formula; symmetry; system; theory; remark; result
isolated neutral Si–Re atom pair; -; lowest electronic state found, head-on collision, by centre-of-mass energy; scalar-relativistic MP2; not checked against measurements; minimum interatomic separation R_min in a collision at 300 eV 0.799 Å
rutile TiO2 with 2 Dy for Ti and 1 O vacancy in 16 formula units; -; lowest arrangement found, stress-free, space group P1, the ideal rutile cell's axes a ≤ b, single domain at 0 K and fixed strain; r2SCAN+rVV10 with PBEsol's Born charges and ε∞; "this method missed its lab check; the rutile cell is partly reconstructed; the rutile cell can't hold a distortion that may lower it; the field probably drives it into or near another form; the cell is polar, so this may be a frozen ferroelectric's response; undoped rutile TiO2 comes out much too soft"; "ε_r along c between E = −1 and +1 MV/cm 194; polarization change ΔP from 0 to 1 MV/cm along the stiffer of the ±c directions 9.30 μC/cm2; stored energy density at 1 MV/cm along c (stiffer field polarity) 4.45 J/cm³; induced polarization at 1 MV/cm in the softer direction along the c axis 24.97 μC/cm2; W_st at 1 MV/cm (field along the softer of ±c) 12.79 J/cm³"
O vacancy with 2 added Cl near the a-SiO2/a-InGaZnO4 interface (model 2); -; 1.2 Å into the amorphous InGaZnO4 from interface 1; r2SCAN; "one site in one model; includes a wider rearrangement of the stack; the same calculation in HSE06 missed its lab check"; +2/0 trap level above the valence band edge of amorphous InGaZnO4 0.44 eV
α-cristobalite SiO2(101) surface with 2.4 trimethylsiloxy and 2.4 OH groups per nm²; -; "band of the rock of CH3 bonded to Si (mixed with the bend of OH bonded to Si; antisymmetric Si-C stretch of CH3 bonded to Si; the highest in wavenumber of 3 such; 14 modes per cell), 1.6 nm² cell"; rev-vdW-DF2; "such values missed their lab check in r2SCAN+rVV10; one of several forms of this termination"; harmonic freq. (intensity-weighted avg.) 842 cm^-1
ZnO on W(110); -; -; rev-vdW-DF2; "this method missed its lab check; some starts fell apart, so it may be short-lived"; formation energy relative to Zn(s), H2O(g) and H2(g) -1.09 eV
monoclinic HfO2; P21/c; W on Hf's site, net spin 2 μB at charge -2 and 1 μB at charge -3, in a metastable form at charge -2; HISS; "one charge is never the lowest (negative U); the same atoms are lower as another defect"; "ΔQ in the one-dimensional configuration coordinate diagram (-2/-3) 9.09 amu^½ Å; largest atomic displacement between the -2 and -3 charge states 1.24 Å"
amorphous In-Ga-O with In:Ga = 3:1; -; "O atom (bonded to 2 In and 1 Ga; 3.20 Å from the defect) at an O vacancy (charge 0; the missing O was bonded to 1 In and 2 Ga; nearest metals Ga at 1.5 Å, In at 1.9 Å, Ga at 2.4 Å, Ga at 2.7 Å and Ga at 3.5 Å)"; LAK on r2SCAN geometries; "such values missed their lab check; a learned potential made the glass"; oxygen-17 quadrupolar coupling C_Q -4.75 MHz
reaction Ir(acac)(CO)2* + O* → Ir(CH3C(O)CC(CH3)O)(CO)2* + OH* on Ir(111) precovered with 5.0 O per nm²; -; 1.61 nm² cell, acac: acetylacetonate; harmonic transition-state theory on RPBE//rev-vdW-DF2; may be too fast, as any rise to the separated fragments isn't counted; "log10 of the forward rate constant in s⁻¹ at 200 °C, per site at unit coverages -12.4; log10 of the forward rate constant in s⁻¹ at 300 °C, per site at unit coverages -8.2; log10 of the forward rate constant in s⁻¹ at 400 °C, per site at unit coverages -5.2"
pristine Ru(0001); -; "reaction Hf(NMe2)4 → C8H23HfN4* + H* (by C-H scission; Hf(NMe2)4 = tetrakis(dimethylamido)hafnium) at a full inhibitor layer of butanal (bound by butanal → C4H7O* + ½ H2; 3.8 per nm²), 1.57 nm² cell, gas at 10 Pa"; transition-state theory on rev-vdW-DF2//r2SCAN+rVV10; "not checked against measurements; with estimated vibrations"; "activation energy for reaction out of the adsorbed state from the Arrhenius equation at 250 °C 1.16 eV; base-10 logarithm of the unimolecular rate constant from the adsorbed state in s⁻¹ at 250 °C -2.5; log10 of the probability of reaction per gas-surface collision at 250 °C -16.6"
an isolated pair of neutral As and Sb atoms; -; lowest electronic state found, head-on collision, by centre-of-mass energy; scalar-relativistic PBE0; not checked against measurements; "minimum interatomic separation R_min in a collision at 1000 eV 0.660 Å; minimum interatomic separation R_min in a collision at 3000 eV 0.4681 Å"
a (110) superlattice of rock-salt MgO and BeO; -; 3 and 1 cation planes in turn, stress-free; PBEsol; not checked against measurements; total energy referenced to 0.75 NaCl-type MgO plus 0.25 wurtzite-type BeO 250.0 meV per formula unit
gaseous RuF2(NH2); -; name: amidodifluororuthenium; ωB97X-D3(BJ); a ground state's spin is unsure; "ZPE 0.825 eV; lowest harmonic wavenumber ν̃_min 166 cm^-1; harmonic wavenumber of the highest-frequency mode 3628 cm^-1"
SiO2-on-Si3N4 structure; -; "Si atom (bonded to 3 N at 1.76 to 1.80 Å and 1 Si at 2.42 Å; 1.6 Å from the defect's centre; 5.9 Å into the amorphous Si3N4 from the interface) at an N vacancy (charge +1; 4.6 Å into the amorphous Si3N4 from the interface) in a stack"; HSE06 ΔSCF; "atoms' shifts narrowly missed their lab check; one small model of the interface; the frozen core made Si's shifts 12% too large in test molecules"; Si 2p chemical shift from the average binding energy in the bulk-like region of the amorphous Si3N4 in the absence of the defect -0.04 eV
gaseous PtBr(CO)2; -; name: bromodicarbonylplatinum; PBE0-D3(BJ)//ωB97X-D3(BJ); not checked against measurements; "VIE 8.62 eV; adiabatic ionization energy (AIE) 8.37 eV; electron affinity at the fixed neutral geometry 2.31 eV; EA_adiab 3.14 eV; anion vertical detachment energy 3.77 eV"
Sn-doped t-ZrO2 (P42/nmc) with 3.12% cation substitution and 1.56% of O sites vacant, the vacancies left uncompensated; -; stress-free, one quasi-random Zr31SnO63 cell; r2SCAN; the same calculation in r2SCAN+rVV10 missed its lab check; "direction-averaged clamped-strain static permittivity 54.3; smallest principal component of the clamped static dielectric tensor 19.0; intermediate principal static dielectric constant at constant strain 71.8; maximum principal value of the clamped static dielectric tensor (constant strain) 72.2"
InGaZnO4 in the amorphous phase; -; "Ga atom (bonded to 4 O; 2.66 Å from the defect) at interstitial H (charge -1; as a hydroxyl; nearest metals Ga at 2.2 Å, Zn at 2.3 Å, Ga at 2.7 Å, Ga at 2.7 Å and In at 3.0 Å)"; LAK on r2SCAN geometries; "such values missed their lab check; a learned potential made the glass; metals trap two of the electrons, and in HSE06 such forms are almost never as stable as charge +1"; gallium-71 quadrupolar coupling C_Q 14.8 MHz
gas-phase reaction e + SeO2F2 → SeO2F⁺ + F + 2e with rearrangement of the fragment ion; -; -; CCSD(T)//ωB97X-D3(BJ); not checked against measurements; 0 K thermochemical threshold energy 14.27 eV
gaseous Mo(iPrCp)H2⁻; -; anion of: dihydrido(isopropylcyclopentadienyl)molybdenum; ωB97M-V//ωB97X-D3(BJ); a ground state's spin is unsure; spin multiplicity of the ground state 5
splitting of Zn(OH)(H2O)2-OZn(OH)(H2O)2 at the Zn-O linkage by aqueous NH3 etchant (cluster model for IGZO, ITO and other In, Ga, Zn or Sn oxides); -; 3 further explicit waters, etchant at 1 mol/L, a path on which the metal first binds the new group; PBE0-D3(BJ)/SMD//B3LYP-D4; "this method missed its lab check; the change with temperature is unreliable; the metal has fewer neighbors than in many solids, so may react far more easily than its film; the metal may hold too few waters; ωB97M-V's barriers on metals are below measured ones; forms with a further bridge, which can be much lower, were left out"; common logarithm of the transition-state theory (TST) rate per bond per second in 1 molar etchant at 80 °C 7.1
Si(111), with one H on each top Si atom; -; etch step (*Si)GeHCl2 + H2O(g) → *SiH + GeHCl2(OH)(g) (H2O breaking the last Ge-Si back bond), 1.15 nm² cell; HSE06-D3(BJ)//r2SCAN+rVV10; its k-points omit Γ, so the gap may be too wide; "computed pre-reaction bandgap of the thin slab with surface states 1.85 eV; E_HOMO − E_vac of the slab before reaction -5.78 eV; LUMO level of the slab before the etch step (E_vac = 0) -3.93 eV; computed thin-slab bandgap (transition state, surface states included) 1.85 eV; computed thin-slab E_gap incl. surface states after reaction and desorption of any volatile product 1.85 eV; slab HOMO energy vs. vacuum after reaction, with any gas-phase product removed -5.31 eV"
Ce-doped monoclinic ZrO2 (space group P21/c), 6.25% of cation sites, with the dopants filling adjacent cation planes one after another normal to the b axis of the polar phase; -; stress-free, Zr30Ce2O64 cell; LDA; -; "direction-averaged clamped-strain static permittivity 20.3; smallest principal component of the clamped static dielectric tensor 16.8; intermediate principal static dielectric constant at constant strain 21.1; maximum principal value of the clamped static dielectric tensor (constant strain) 23.1"
P at the Σ5 (310)[001] symmetric tilt grain boundary in bcc Mo; -; one solute atom per 0.78 nm²; RPBE; only its sign in r2SCAN was checked against measurements; Δ(2γ_int) per solute atom in the Rice-Wang model, solute at its most stable site on either fracture surface (negative = embrittling) -1.51 eV
a-SiN:H with 20 at.% H (Si44N62H26 model); -; one triplet O2 molecule, at one cell's lowest site, centred 2.03 Å from the nearest atom of the undisturbed glass, closest contact O to H 1.89 Å; rev-vdW-DF2 on r2SCAN+rVV10 geometries; "not checked against measurements; the glass is a bond-switching model; the search can miss sites where the gas takes an electron or reacts"; incorporation energy E_inc (free-gas reference, negative means bound) 0.18 eV
amorphous Si3N4 with 4.3 NH2 and 4.3 NH per nm²; -; "surface Si atom (bonded to 3 N, and to C of the adsorbate; 1.3 Å below the adsorbate-free surface's top heavy atom) beside reacted InMe3 (split into C2H6In (on N) and CH3 (on Si)), coverage 0.86 per nm²"; r2SCAN on r2SCAN+rVV10 geometries; "one small patch, and a learned potential made the glass; the surface is metastable, as it has a lower form; other products may be lower"; "Bader charge on Si in the ground state 3.01 e; Bader charge on Si in the core-hole state, including the charge of the hole 2.72 e"